Simulation summary

Formula & Symmetry & Functional & Result \\
\hline
Ni$_4$O$_5$ & I4/m, tetragonal & DFT (r2SCAN) & crystal density 6.11 g/cc; E$_{coh}$ per atom 4.68 eV/atom; electronic density of states at the Fermi level N(E$_F$) 0.433 per eV per atom \\
K2AgCuF6 & R3 & DFT (r2SCAN) & crystal density 3.93 g/cc; energy above the convex hull of competing phases 77 meV per atom; E$_{coh}$ per atom 3.54 eV/atom \\
Mn$_7$Al$_2$ & P4$_2$/mnm, tetragonal & DFT (r2SCAN) & crystal density 5.74 g/cc; E$_{coh}$ per atom 3.44 eV/atom; electronic density of states at the Fermi level N(E$_F$) 0.75 per eV per atom \\
Cu3Au-type TiPt$_3$ & - & DFT (r2SCAN) & crystal density 17.44 g/cc; energy above the convex hull of competing phases -80 meV per atom; E$_{coh}$ per atom 6.35 eV/atom; electronic density of states at the Fermi level N(E$_F$) 0.25 per eV per atom \\